1. gaseous BCl3(OH2), name: aquatrichloroboron: PBE0-D3(BJ)//ωB97X-D3(BJ) (remark: not checked against measurements) vertical ionization potential 10.41 eV, first adiabatic ionization energy 10.02 eV, adiabatic EA (anion relaxes to weakly associated fragments) 0.97 eV, vertical photodetachment energy of the anion (loosely associated fragments) 5.36 eV
2. reaction Si(SiH3)F2-SiH3 + HF (Si-Si cleavage, aqueous, Si cluster model), 1 further explicit water, etchant at 1 mol/L, direct path with no adduct: ωB97M-V/SMD//B3LYP-D4 (remark: this method missed its lab check) ΔE_elec of the reactant complex vs. separated reactants -22.0 kJ mol⁻¹, electronic energy of the transition state relative to the separated reactants (Si-F forms, Si-Si breaks and 2 H transfers) 66.1 kJ/mol, ΔEel(separated reactants → product complex) -145.6 kJ mol⁻¹